| formula | system | theory | remark | result |
|---|---|---|---|---|
| non-crystalline SiO₂ of normal mass density from a bond-switching simulation | one Ne atom | r2SCAN+rVV10 | the glass is a bond-switching model | solution energy at the lowest site (from the free gas, negative if bound, median over 5 cells) -0.15 eV; solution energy at the lowest site with zero-point energy (from the free gas, negative if bound, median over 5 cells) -0.14 eV |
| a-SiO_x with x = 1.75 (simulation cell: Si₄₀O₇₀) | one Ar atom | r2SCAN+rVV10 | not checked against measurements; the glass is a bond-switching model | solution energy at the lowest site (from the free gas, negative if bound, median over 5 cells) -0.28 eV; solution energy at the lowest site with zero-point energy (from the free gas, negative if bound, median over 5 cells) -0.27 eV |
| sp²-bonded amorphous BN | one Ar atom | rev-vdW-DF2 on r2SCAN+rVV10 geometries | not checked against measurements; the glass is a bond-switching model; in some cells counted from a lower form of the glass | solution energy at the lowest site (from the free gas, negative if bound, median over 5 cells) -0.24 eV |
| Nb₂O₅ in the amorphous state | one H2 molecule | r2SCAN+rVV10 | not checked against measurements; a learned potential made the glass | solution energy at the lowest site (from the free gas, negative if bound, median over 5 cells) -0.16 eV; solution energy at the lowest site with zero-point energy (from the free gas, negative if bound, median over 5 cells) -0.05 eV |
| hydrogenated amorphous silicon carbonitride (SiCN:H) with 39% H (modelled as Si36N22C28H54) | one HF molecule | PBE0-D3(BJ) on r2SCAN+rVV10 geometries | not checked against measurements; the glass is a bond-switching model; for the intact gas, which may also react with the glass | solution energy at the lowest site (from the free gas, negative if bound, median over 5 cells) -0.70 eV |
| non-crystalline silicon oxycarbide containing 9 atom % C but no H (simulation cell Si₄₂C₁₀O₆₄) | one He atom | rev-vdW-DF2 on r2SCAN+rVV10 geometries | not checked against measurements; the glass is a bond-switching model | solution energy at the lowest site (from the free gas, negative if bound, median over 5 cells) -0.05 eV |
| amorphous organosilicate dielectric (SiCOH) averaging 0.33 methyl groups per silicon atom (simulated as Si₃₀C₁₀O₅₅H₃₀) | one NO molecule | r2SCAN+rVV10 | not checked against measurements; the glass is a bond-switching model; the search can miss sites where the gas takes an electron or reacts; in some cells a lower site may be missing | solution energy at the lowest site (from the free gas, negative if bound, median over 5 cells) -0.29 eV; solution energy at the lowest site with zero-point energy (from the free gas, negative if bound, median over 5 cells) -0.27 eV |
| amorphous SiBCN containing 8 atomic percent hydrogen (modeled as Si₂₈B₂₄N₅₄C₈H₁₀) | one CO molecule | PBE0-D3(BJ) on r2SCAN+rVV10 geometries | not checked against measurements; the glass is a bond-switching model; for the intact gas, which may also react with the glass; in some cells counted from a lower form of the glass | solution energy at the lowest site (from the free gas, negative if bound, median over 5 cells) -0.45 eV |
| amorphous phosphosilicate with a 1:8 phosphorus-to-silicon atom ratio (represented by Si₃₂P₄O₇₄) | one Ne atom | r2SCAN on r2SCAN+rVV10 geometries | not checked against measurements; the glass is a bond-switching model | solution energy at the lowest site (from the free gas, negative if bound, median over 5 cells) -0.06 eV |
| ZrO₂ in the amorphous state | one Kr atom | PBE0-D3(BJ) on r2SCAN+rVV10 geometries | not checked against measurements; a learned potential made the glass | solution energy at the lowest site (from the free gas, negative if bound, median over 5 cells) 1.76 eV |
| HfSiO₄ in the amorphous state | one H2 molecule | rev-vdW-DF2 on r2SCAN+rVV10 geometries | not checked against measurements; a learned potential made the glass | solution energy at the lowest site (from the free gas, negative if bound, median over 5 cells) -0.17 eV |
| hydrogenated amorphous silicon carbide (SiC:H) with 42% H (modelled as Si40C44H60) | one Cl2 molecule | r2SCAN+rVV10 | not checked against measurements; the glass is a bond-switching model; for the intact gas, which may also react with the glass | solution energy at the lowest site (from the free gas, negative if bound, median over 3 cells) -0.26 eV; solution energy at the lowest site with zero-point energy (from the free gas, negative if bound, median over 3 cells) -0.23 eV |
| amorphous SiOCN containing 11 atomic percent hydrogen (modeled as Si₄₀O₄₀N₁₈C₁₀H₁₄) | one CO molecule | r2SCAN on r2SCAN+rVV10 geometries | not checked against measurements; the glass is a bond-switching model; for the intact gas, which may also react with the glass | solution energy at the lowest site (from the free gas, negative if bound, median over 5 cells) -0.14 eV |
| porous organosilica glass (SiCOH) with Me/Si = 2/3 (simulation cell: Si₂₇C₁₈O₄₅H₅₄) | one CH4 molecule | r2SCAN on r2SCAN+rVV10 geometries | not checked against measurements; the glass is a bond-switching model | solution energy at the lowest site (from the free gas, negative if bound, median over 5 cells) -0.08 eV |
| hydrogenated amorphous silicon (a-Si:H) containing 10% hydrogen (H₁₂Si₁₀₈ supercell) | one NO molecule | rev-vdW-DF2 on r2SCAN+rVV10 geometries | not checked against measurements; a learned potential made the glass; the search can miss sites where the gas takes an electron or reacts; for the intact gas, which may also react with the glass; in some cells the gas is partly an ion, which semilocal DFT favours | solution energy at the lowest site (from the free gas, negative if bound, median over 5 cells) -0.29 eV |
| Si₄O₅N₂ in the amorphous state | one Ne atom | rev-vdW-DF2 on r2SCAN+rVV10 geometries | not checked against measurements; a learned potential made the glass | solution energy at the lowest site (from the free gas, negative if bound, median over 5 cells) -0.09 eV |